First-principles data

DFT-HSE06 gives PtNi2 (I41/amd) a theoretical band gap Eg of 0.00 eV. DFT-PBEsol gives a neutral Mg-on-Pt antisite (site 4 of 5) in Mg4Pt5Sn6 (Cm) (45-atom cell) a D(E) averaged from about 0.4 eV below to about 0.4 eV above EF of 0.388 states/eV per atom. DFT-HSE06 predicts that the tetragonal Sr2OPo (100) surface (P4/nmm) (thickness t = 9.6 Å) has an electron affinity χ of 2.06 eV. DFT-HSE06 gives titanium substituting for yttrium (site 1 of 2) in monoclinic Y6GaTe5 (C2/m) (site fraction 1/18) a ΔE_sub of 1.73 eV. SevenNet-0 (machine-learned potential) gives the monoclinic ordered Hf0.4Zr0.6C (100) surface (C2/m) (thickness t = 4.7 Å) a specific surface energy of 3.62 J m⁻². DFT-HSE06 gives the hexagonal TaCrB4 (11-20) surface (P6/mmm) (thickness t = 7.6 Å) (remark: doubtful: the result may owe much to the strain of another method's geometry) a net magnetic moment μ of 0.29 Bohr magnetons per atom. DFT-r2SCAN predicts that the tetragonal yttrium oxide chloride (100) surface (P4/nmm) (thickness t = 3.9 Å) has an electron affinity χ of 1.86 eV. DFT-r2SCAN gives the (100) surface of K5H4F (Immm) (5.9 Å film) a specific surface energy of 0.37 J m⁻². WC gives orthorhombic MnFe2 (Fmmm) a D(E) averaged from about 0.2 eV below to about 0.2 eV above EF of 1.165 states/eV per atom, an average electron speed at the Fermi level of 3.132 10⁵ m/s, a near-EF spin polarization of 42.68 % and a maximum local spin moment of 2.058 μB. PET-OMAD-S (machine-learned potential) predicts that triclinic ordered Ta0.5Nb0.5W2 (P-1) has a Voigt–Reuss–Hill shear modulus of 91.79 GPa, a Young's modulus (Voigt–Reuss–Hill average) of 245.1 GPa, a highest phonon frequency at q = 0 for the cell used in the calculation of 242.1 cm^-1, a ΔH_mix relative to TaW2 (Cmcm) and NbW2 (Cmcm) of 1.077 meV/atom, a Poisson's ratio νH in the Hill approximation of 0.335 and a polycrystalline longitudinal sound velocity of 4.642 km/s. DFT-HSE06 predicts that mercury substituting for aluminum in rhombohedral Ti2AgAl3 (R-3m) (site fraction 1/12) has a D(E) averaged from about 0.4 eV below to about 0.4 eV above EF of 0.340 states/eV per atom, a near-EF spin polarization of -30.00 %, a total spin magnetic moment of the cell of 8.932 μB and a maximum local spin moment of 1.107 μB. DFT (LDA) gives Br substituting for S in tolovkite (IrSbS) (P213) (1 in 8) (remark: doubtful: it includes the strain energy of another functional's geometry) a ΔE_sub of 1.96 eV.